DFT results

HfZrN (Pmn21)
functional: DFT-PBE
unit-cell parameter a: 3.283 angstrom
b lattice parameter: 5.397 angstrom
lattice constant c: 5.380 angstrom

GeS₂ (P4₂/nmc)
functional: r2SCAN+rVV10
computed bandgap energy: 1.4 eV
experiment: GeS2 (amorphous): optical gap = 3.2 eV (298 K, approximate)